DFT results

KCoO2 [P4/nmm], ε_biax = +1% in the (001) plane | r²SCAN (remark: not the ground state) | net magnetization: 1.00 Bohr magnetons per atom
Mn8CN [Fm-3m] | HSE06 | net magnetization: 3.18 Bohr magnetons per atom
Ca2MnI6 [P-31m] | HISS | net magnetization: 0.56 Bohr magnetons per atom
MoSSe [P2_1/m], same cell size and shape as SnSSe | r2SCAN+rVV10 | net magnetization: 0.67 Bohr magnetons per atom